Crystal, Space group, Case, Theory, Remark, QTAIM charge of the Br atom with the defect in the -2 charge state [e]
HfZrO4, P21, "Br on O's site, an ordered alloy, on the 2a site with 2 Zr + 1 Hf + 1 O neighbours at a mean 2.21 Å", r2SCAN, this charge state isn't settled, -0.62